{"compound": "HfVC", "space_group": "P3m1", "system": "on the lattice of TaVC", "method": "DFT (PBEsol)", "DOS near EF (about ±0.2 eV) [states/eV per atom]": 1.019, "average band velocity magnitude at EF [10⁵ m/s]": 2.506}
{"compound": "AlInSc2N4", "space_group": "C2/m, #12", "system": "+1.6% uniaxial strain along [100]", "method": "DFT (PBE)", "remark": "doubtful", "me* [mₑ]": 0.64}
{"compound": "AlGaAs2", "space_group": "C222, #21", "system": "-1.5% biaxial strain in the (010) plane", "method": "GFN1-xTB (tight binding)", "E_strained − E_unstrained [meV per atom]": 2.754, "⟨σ∥⟩ (tension positive) [GPa]": -1.319}
{"compound": "CdMgTe2", "space_group": "P-4m2, #115", "method": "optB88-vdW", "calculated bandgap energy [eV]": 1.33}
{"compound": "HfLu", "space_group": "P-6m2", "method": "rSCAN", "average volume per atom [Å³ per atom]": 25.0}
{"compound": "Ni2Mn6CN", "space_group": "P4/mmm, #123", "method": "revPBE", "remark": "doubtful: it includes the strain energy of another functional's geometry", "heat of formation [eV per atom]": -0.12}
{"compound": "Al", "space_group": "Fm-3m", "system": "at 9 GPa", "method": "DFT (PBE)", "calculated bandgap energy [eV]": 0.00, "lab value": "Al (Fm-3m) at ambient pressure: band gap 0 eV (a metal, no gap)"}
{"compound": "Ba3In2O3S3", "space_group": "Imm2", "method": "r2SCAN meta-GGA", "calculated minimum direct band gap [eV]": 1.363}
{"compound": "Co6Fe", "space_group": "Cmcm, #63", "method": "DFT (PBEsol)", "density [g/cm3]": 8.902, "mean nearest-neighbour distance [Å]": 2.274, "lattice parameter a [Å]": 6.966, "b [Å]": 5.648, "c [Å]": 7.765, "average distance from the Fe site to its 10 nearest neighbors [Å]": 2.345}
{"compound": "CoRuSi4", "space_group": "R-3m, #166", "method": "PET-OMat-S (machine-learned potential)", "remark": "without LO-TO splitting", "ω_max(Γ) [1/cm]": 335}
{"compound": "NiTe2V2O10", "space_group": "P-1", "method": "PBE+U", "net magnetic moment μ [Bohr magnetons per atom]": 0.13}
{"compound": "Rb2CoNiF6", "space_group": "P4/mmm", "method": "PBE+U", "largest single-site spin moment (m_max) [μB]": 2.810}
{"compound": "PdBr2", "space_group": "R-3m, #166", "system": "on the lattice of NiBr2", "method": "DFT-LDA", "calculated bandgap energy [eV]": 0.00}
{"compound": "AlGa4InN6", "space_group": "Cm, #8", "method": "HSE06@PBE", "calculated minimum direct band gap [eV]": 2.787}
{"compound": "Y2Cl3", "space_group": "C2/m", "system": "+1.2% biaxial strain in the (001) plane", "method": "DFT (PBE)", "remark": "doubtful", "me* [mₑ]": 1.61}
{"compound": "Ga6AsSb5", "space_group": "Pm, #6", "system": "on the lattice of In6AsSb5", "method": "DFT (PBEsol)", "mean nearest-neighbour distance [Å]": 2.749, "average distance from the Ga site to its 4 nearest neighbors [Å]": 2.794}
{"compound": "MoReO6", "space_group": "Pmm2, #25", "method": "DFT (PBEsol)", "DOS near EF (about ±0.2 eV) [states/eV per atom]": 0.151}
{"compound": "AlGaAsSb", "space_group": "R3m, #160", "method": "DFT (PBE)", "minimum optical phonon frequency ω_min at the Γ point (imaginary modes negative) [1/cm]": 55.86}
{"compound": "Pt5Ti5Ge3Si2", "space_group": "R3m, #160", "system": "+1.2% biaxial strain in the (0001) plane", "method": "DFT (PBEsol)", "directional harmonic mean hole mass ⟨1/mh*⟩⁻¹ [mₑ]": 0.678, "E_strained − E_unstrained [meV per atom]": 4.594, "⟨σ∥⟩ (tension positive) [GPa]": 3.684}
{"compound": "PbSn", "space_group": "P3m1", "method": "r2SCAN+rVV10", "DOS near EF (about ±0.2 eV) [states/eV per atom]": 0.415}
{"compound": "AlB2-type HfB2", "system": "-3% uniaxial strain along [0001]", "method": "DFT (PBE)", "minimum optical phonon frequency ω_min at the Γ point (imaginary modes negative) [1/cm]": 457.1}
{"compound": "Co7Cu", "space_group": "C2/m", "system": "-1% uniaxial strain along [001]", "method": "MEAM (force field)", "E_strained − E_unstrained [meV per atom]": 0.645, "longitudinal stress in uniaxial tension (+) or compression (−) [GPa]": -1.854}
{"compound": "Sr2PbRuO6", "space_group": "P4/mmm", "method": "DFT (PBEsol)", "heat of formation [eV per atom]": -1.74}
{"compound": "Ga2Ag3Ni3", "space_group": "Pmmm, #47", "method": "DFT (PBE)", "DOS near EF (about ±0.2 eV) [states/eV per atom]": 0.441}